Computed values

According to B2GP-PLYP-D3(BJ)//ωB97X-D3(BJ), gaseous NiBr (name: nickel monobromide) (remark: not checked against measurements; the double hybrid and the other functionals disagree; a ground state's spin is unsure; an electronic state is unsure) has an adiabatic electron affinity of 0.62 eV. According to PBEsol + transition-state theory with r²SCAN vibrations, Al vacancy in Cu3Al (Pmmn) (with the a axis shorter than b) (remark: the same calculation in r2SCAN missed its lab check on diffusion in compounds; its lowest form is Cu vacancy plus Cu on Al's site) has a base-10 logarithm of the b-axis defect diffusivity in cm²/s at 300 °C of -12.7.